a-SiO2 with 4.1 OH/nm², reaction O-H* + O-Cu(dmap)* → (O)2Cu* + Hdmap (later ligand exchange; following O-H* + Cu(dmap)2 → O-Cu(dmap)* + Hdmap; the grafted Cu is bonded to one O of the surface; dmap = 1-dimethylamino-2-propoxo), 1.45 nm² supercell; rev-vdW-DF2//r2SCAN+rVV10 (remark: r2SCAN+rVV10 missed its lab check on barriers; may be largely strain; one patch of a glass that a learned potential made); forward activation energy, maximum minimum-to-transition-state rise: 0.30 eV; reverse activation energy from the adsorbed products: 0.32 eV; energetic span of the reaction path, desorption included (largest rise from any state to a later one): 2.47 eV
F-decorated V_O near the interface between the (001) face of monoclinic HfO2 and amorphous SiO2, distance to interface 2 = 0.5 Å, in m-HfO2; HSE06 hybrid DFT (remark: one site in one model); net spin magnetic moment in charge state -2: 1 μB; shortest bond distance from the F atom, to a neighbouring Hf, charge state -2: 2.091 Å; intrinsic atomic orbital charge, F atom, q = -2: -0.48 e; largest Hirshfeld atomic magnetic moment, on Si, in charge state -2: 0.47 μB
Si2H6 adsorbed on Si-terminated tetragonal MoSi2(112) precovered with 3.6 (Cp) per nm², supercell area of 1.65 nm²; optB88-vdW//rev-vdW-DF2 (remark: the same calculation in rev-vdW-DF2 missed its lab check on clean surfaces; the search may have missed a lower arrangement of the layer); adsorption energy E_ads (negative = bound): -0.44 eV
amorphous In-Ga oxide (In:Ga = 2:1), O atom (bonded to 2 In and 1 Ga; 2.90 Å from the defect) at interstitial H (charge +1; as a hydroxyl; nearest metals Ga at 2.3 Å, In at 2.4 Å, Ga at 2.6 Å, In at 3.0 Å and In at 3.4 Å); LAK on r2SCAN geometries (remark: such values missed their lab check; a learned potential made the glass); ¹⁷O NMR quadrupolar coupling parameter C_Q: 5.27 MHz